First-principles data

Q: What does PBEsol give for monoclinic Al1 Ga1 N4 Zn3 (#9)?
A: The formation enthalpy is -0.34 eV/atom.

Q: What does PBEsol give for cubic Sb1 Ti3 (#221)?
A: The formation enthalpy is -0.39 eV/atom.

Q: What does HSE06 give for Ce2Ni2Al3Si5 (Cm)?
A: The formation enthalpy is -0.54 eV/atom.

Q: What does HSE06 give for tetragonal Al4 Co6 Cu1 Ni1 (#139) (remark: doubtful: the cell isn't fully relaxed)?
A: The formation enthalpy is -0.33 eV/atom.